First-principles data

RPBE predicts that Ti on Mo's site next to a vacancy of Mo in Mo (Im-3m) (in the lowest form on its migration path) (remark: a rival form or path lies close; the same calculation in PBEsol missed its lab check) has a defect relaxation volume of -5.6 Å³.
LAK gives Cs5Cd2Tl11 (No. 38) (r²SCAN geometry, a < c < b setting) a ρλ along the a axis at constant λ of 24.6 ×10⁻¹⁶ Ω m², a ρλ along the b axis at constant λ of 238 ×10⁻¹⁶ Ω m², a resistivity–mean free path product for transport along c, constant-λ approximation of 357 ×10⁻¹⁶ Ω m² and a ratio λ/⟨σ⟩ of mean free path to direction-averaged conductivity (constant λ) of 63.0 ×10⁻¹⁶ Ω m².
optB88-vdW//rev-vdW-DF2 predicts that OCHNCH(O)CO(ads) → OCHNCHCO(ads) + O(ads) on the Cu(111) surface (remark: not checked against measurements) has a reaction energy E_rxn, non-interacting separate adsorbates of 0.36 eV.
r2SCAN ΔSCF on r2SCAN+rVV10 geometries gives a surface Si atom (bonded to 3 O, and to O of the adsorbate; 1.9 Å below the adsorbate-free surface's top heavy atom) beside reacted COF2 (turned into CHF2O2 (with OH from the slab, on Si)) on low-cristobalite SiO2 (101) facet terminated by single silanols at 4.9/nm² (0.61 nm⁻² coverage) (remark: its lab check passed, but had no case like this; other products may be lower) a Si 2p3/2 core-level binding energy (CLBE, from the surface's pre-adsorption vacuum level, aligned to one measured peak) of 108.88 eV, an EB(Si 2p3/2) − EB(substrate Si 2p3/2) of 0.23 eV, an initial-state contribution to the substrate-referenced silicon 2p3/2 binding-energy shift of 0.21 eV and a final-state term of ΔEB(Si 2p3/2) relative to the substrate peak of 0.02 eV.
r²SCAN predicts that an O atom (bonded to 1 In and 2 Zn; 3.01 Å from the defect) at an O vacancy holding one H (charge +1; as H on metal; the missing O was bonded to 2 In and 2 Zn; nearest metals In at 2.1 Å, In at 2.3 Å, Zn at 2.5 Å, Zn at 3.1 Å and In at 3.7 Å) in a-InGaZnO (In:Ga:Zn = 2:1:2) (remark: such values missed their lab check; a learned potential made the glass) has a ¹⁷O quadrupolar coupling constant C_Q of 4.68 MHz and a quadrupole asymmetry parameter η of 0.76.
ωB97M-V//ωB97X-D3(BJ) predicts that the gas-phase dissociative electron attachment e⁻ + SnH2Et → SnHEt + H⁻ (remark: not checked against measurements) has a thermochemical reaction threshold ΔE(0 K) of 1.26 eV.
PBE0-D3(BJ)//ωB97X-D3(BJ) predicts that the gas-phase dissociation PGMEA → CH3OCH2CH(CH3)OCO + CH3 (parent molecule: 1-methoxy-2-propyl acetate) (remark: not checked against measurements) has a bond dissociation energy (BDE) at 0 K of 3.93 eV.
r2SCAN with spin–orbit coupling predicts that CaNiIn4 (No. 63) (r²SCAN geometry, a < c < b setting) has a Sharvin conductance per unit area through the (111) plane of 0.513 ×10¹⁵ S/m².
r²SCAN gives an In atom (bonded to 6 O; 3.87 Å from the defect) at an O vacancy holding one H (charge +1; as H on metal; the missing O was bonded to 3 In; nearest metals In at 2.1 Å, In at 2.2 Å, In at 2.4 Å, In at 3.1 Å and In at 3.2 Å) in a-InGaZnO (In:Ga:Zn = 4:2:3) (remark: not checked against measurements; a learned potential made the glass; without the cell's charged background, about 0.2 eV higher per unit of positive charge; with the core hole its sign may differ) an In 1s binding energy shift in the initial-state approximation, relative to the In mean in the pristine film of 0.25 eV and an initial-state chemical shift of the In 1s XPS binding energy from the same atom's defect-free value of 0.14 eV.
HSE06+rVV10 on r2SCAN+rVV10 geometries predicts that one nickel atom on free-standing monolayer 1H-WSe2 with one tungsten vacancy (adatom arriving from the upper side, at its relaxed position, 80-atom periodic layer) has a HOMO energy relative to the vacuum level on the atom's side of -5.29 eV and an energy of the lowest unoccupied state referenced to the atom-side vacuum level of -4.31 eV.
r²SCAN predicts that K interstitial at the 90° Shockley partial dislocation in Si (No. 227) (Burgers vector 1/6⟨112⟩, line along ⟨110⟩, glide plane (111), core structure: glide set, with the double-period reconstruction, one defect per 15.4 Å of line) has a shortest bond length of K at the dislocation core in the +1 charge state of 2.77 Å, a Löwdin atomic charge of K at the dislocation core (defect charge state +1) of 0.83 e, a lowest-energy site to core center distance (q = +1) of 1.9 Å and an excess Voronoi volume, in the undecorated dislocation core, of the lowest-energy site for defect charge +1 of 3.4 %.
r2SCAN with semicore states gives a Ga atom (bonded to 4 O at 1.79 to 1.88 Å) (the higher in coupling of 2 such) in a-InGaZnO (In:Ga:Zn = 2:3:1) (sample 2, generated by quenching, no defect introduced) (remark: such values missed their lab check; a learned potential made the glass) a gallium-71 quadrupolar coupling C_Q of -24.2 MHz.